Simulation summary

| Crystal | Symmetry | Method | Volume per atom [Å³ per atom] |
|---|---|---|---|
| potassium manganese oxide KMnO2 | #12 | DFT-PBEsol | 13.0 |